DFT results

r2SCAN predicts that Ni2ZrSn in P63/mmc has an enthalpy of formation of -0.53 eV/atom. r2SCAN+rVV10 gives CsCuTiSeS2 in Cmc21 a cell volume per atom of 23.6 Å3/atom. Experimentally, Fe (Im-3m) has a saturation moment per atom of 2.2 μB (bulk). r2SCAN gives monoclinic Fe in P2/m, monoclinic a net magnetic moment μ of 2.68 μB per atom. r2SCAN+U predicts that Ba2SrFe2O6 in I4/mmm has a shear modulus μ of 53 GPa and a tensile modulus of 138 GPa. r2SCAN+rVV10 gives the trigonal Li2Rh3Sn (02-21) surface in P-3m1, trigonal a work function φ of 4.01 eV. HSE06 gives monoclinic La2W2O9 in P21/c, monoclinic a computed energy band gap of 4.78 eV. r2SCAN gives the cubic CoCuZnGa (2 1 0) surface in F-43m, cubic a work function φ of 4.46 eV. r2SCAN+rVV10 gives rhombohedral RbBiS2 in R-3m, rhombohedral a crystal density of 5.25 g/cm3, an energy above the lowest-energy combination of other phases of -54 meV/atom and a cohesion energy of 3.32 eV/atom. r2SCAN+U predicts that orthorhombic HfV2O7 in Pmmn, orthorhombic has a crystal density of 4.33 g/cm3 and an energy above the lowest-energy combination of other phases of 63 meV/atom. PBEsol predicts that cubic Ni4Ga3Al in Im-3m, cubic has a net magnetic moment μ of 0.00 μB per atom. r2SCAN gives orthorhombic CsBaF3 in Pnma, orthorhombic a computed energy band gap of 6.55 eV. r2SCAN gives a neutral O vacancy in triclinic MgTiGe3O9 in P-1, triclinic (O-rich) a formation energy of 4.63 eV. r2SCAN predicts that tetragonal CaCo2Ge2 in I4/mmm, tetragonal has a cell volume per atom of 16.0 Å3/atom. r2SCAN gives the orthorhombic MnNiRh2Ga2 (1 0 0) surface in Immm, orthorhombic a work function φ of 4.70 eV. r2SCAN+rVV10 predicts that the triclinic Zr6VBr11 (1 1 -1) surface in P-1, triclinic has a surface energy σ of 0.21 J/m2. r2SCAN+rVV10 gives trigonal Li5Ta24Se49 in P3m1, trigonal a crystal density of 7.87 g/cm3, an energy above the lowest-energy combination of other phases of 46 meV/atom, a cohesion energy of 5.33 eV/atom and a DOS at E_F of 0.41 per eV per atom. r2SCAN gives the tetragonal Tm2InSi2 (1 1 0) surface in P4/mbm, tetragonal a surface energy σ of 1.05 J/m2. r2SCAN+rVV10 gives Sn2Te2Se in C2/m a mean surface energy of the equilibrium morphology of 0.32 J/m2, a Wulff area ratio A_{hkl}/A_total for the dominant form of 28 %, a Wulff shape flatness of 1.17, an elongation of the Wulff shape of 1.21, a sphericity of the Wulff shape of 0.91 and a formation energy of a 5 nm nanoparticle of -0.200 eV/atom. r2SCAN gives Lu15Co16Ni17 in F-43m a cell volume per atom of 14.4 Å3/atom. r2SCAN predicts that trigonal K2MgPd3S2 in P-3m1, trigonal has a shear modulus μ of 15 GPa and a tensile modulus of 39 GPa. r2SCAN+U gives a neutral Ni vacancy in Ni19FeO20 in P-1 (Ni-rich) a formation energy of 0.74 eV. r2SCAN gives rhombohedral Sc4Ti9C11 in R-3m, rhombohedral a net magnetic moment μ of 0.00 μB per atom. HSE06 predicts that cubic Sr3YbO4 in Pm-3m, cubic has a computed minimum direct band gap of 1.74 eV and a computed band-gap energy (incl. SOC) of 1.13 eV. r2SCAN gives LiLaNdSbO6 in P-1 a shear modulus μ of 58 GPa and a tensile modulus of 147 GPa.